| Formula | Symmetry | Theory | Mean atomic volume [Å³/atom] |
|---|---|---|---|
| CuGaGeS₄ | I-4 | HSEsol | 19.6 |
| H3PO2 | P21 | optB86b-vdW | 9.8 |